Computed values

Tl3La3ZrS8 [R-3m]
functional: r²SCAN+rVV10 shifted to the HSE06 gap
ordinary-ray index of refraction at a wavelength of 589 nm: 2.75
refractive index along the c axis at 589 nm: 2.81

copper manganese oxide (Cu5Mn2O10) [P-1, #2]
functional: r²SCAN+U
K_0: 68 GPa

antiperovskite Sr3SbN [Pm-3m, #221]
functional: r²SCAN+rVV10
n(Sb 5s) per atom summed over filled states: 1.8
Sb 5s-band center vs. VBM (occupied states): -8.69 eV
n(Sb 5p) per atom summed over filled states: 4.9
Sb 5p-band center vs. VBM (occupied states): -1.86 eV
n(N 2p) per atom summed over filled states: 4.9
N 2p-band center vs. VBM (occupied states): -1.21 eV

VPd14Sn intermetallic [P4/mmm, #123]
functional: DFT (r2SCAN)
electronic density of states at the Fermi level N(E_F): 1.05 per eV per atom

Sr2PtZn3Al4 [P-4m2]
functional: DFT (r2SCAN)
resistivity–mean free path product along the worst axis: 22.6 ×10⁻¹⁶ Ω m²

VSe2 (vanadium(IV) selenide) [R3m, #160]
functional: r²SCAN + spin-orbit coupling
MAE/V: -0.95 MJ/m³
E_MCA: -0.36 meV per magnetic atom

Ba2ZnGa5 intermetallic [Cmcm, #63]
functional: DFT (r2SCAN)
cell volume per atom: 25.4 Å³ per atom

FeAsO4 (iron(III) arsenate) [I-4, #82]
functional: r²SCAN+U
net magnetization: 0.00 μB/atom